Calculated properties

- TiN(111), with a full layer of O in the places of the next N, and H on one O in three, carrying the product of O-H* + Ru(tmm)(CO)3 → O-Ru(CO)3(tmm·H)*, reaction Ru(CO)3(tmm·H)* + H2 → RuH(CO)3* + tmm·H2, 0.93 nm² periodic slab model: rev-vdW-DF2//r2SCAN+rVV10 (remark: not checked against measurements; other bonds change too; the precursor's own reaction is doubtful; the reference surface relaxed to a lower form) reaction energy (from the separated reactants to the adsorbed products) -0.52 eV, desorption energy of the gaseous product 1.48 eV
- amorphous HfO2 film surface with an areal OH density of 6.7/nm², reaction O-H* + HfCp(OMe)3 → O-Hf(C5H5)(OMe)2* + MeOH (HfCp(OMe)3 = (cyclopentadienyl)trimethoxohafnium) at a full inhibitor layer of acetic acid (bound by AcOH + OH* → C2H3O2* + H2O; 6.7 per nm²), less one molecule per cell,, 1.19 nm² periodic slab model: HSE06-D3(BJ)//r2SCAN+rVV10 (remark: not checked against measurements; a spectator ligand has slipped on or left its metal; one patch of a glass that a learned potential made; other bonds change too) reaction energy (from the separated reactants to the adsorbed products) -0.36 eV
- amorphous SiO2 with 4.1 OH per nm², reaction O-H* + AlHMe2 → O-AlHMe* + CH4 (AlHMe2 = hydridodimethylaluminium), 1.45 nm² cell: optB88-vdW//r2SCAN+rVV10 (remark: not checked against measurements; one patch of a glass that a learned potential made; the gaseous product is hardly bound there; the slab has a lower form) reaction energy (from the separated reactants to the adsorbed products) -2.09 eV
- clean (0001) surface of ruthenium, reaction HfCp2Me2 → C12H15Hf* + H* (by C-H scission; HfCp2Me2 = bis(cyclopentadienyl)dimethylhafnium) at a full inhibitor layer of acetic acid (bound by AcOH → C2H3O2* + ½ H2; 7.6 per nm²), less one molecule per cell,, 1.57 nm² periodic slab model: optB88-vdW//r2SCAN+rVV10 (remark: not checked against measurements; a product has no bond to the surface, and might desorb; includes a rearrangement of the surface; other bonds change too; the inhibitors move aside, over an unknown barrier) reaction energy (from the separated reactants to the adsorbed products) 0.28 eV
- bare W(110), reaction [C4H9S]* + AlMe2(OiPr) → Me* + [C4H9S]AlMe(OiPr) (AlMe2(OiPr) = isopropoxodimethylaluminium) at a full inhibitor layer of butanethiol (bound by BuSH → C4H9S* + ½ H2; 6.1 per nm²), less one molecule per cell,, 1.48 nm² cell: optB88-vdW//r2SCAN+rVV10 (remark: not checked against measurements; the reference layer relaxed to a lower form) reaction energy (from the separated reactants to the separated products) 1.76 eV
- Cu2O(100) with 5.6 bridging OH/nm² standing in for copper's native oxide, carrying the product of the reaction O-H* + MoF6 → O-MoF5* + HF, reaction MoF5* + H2 → MoHF4* + HF, 1.43 nm² periodic slab model: r2SCAN+rVV10 (remark: not checked against measurements; the precursor's own reaction is doubtful) reaction energy (from the separated reactants to the adsorbed products) 0.89 eV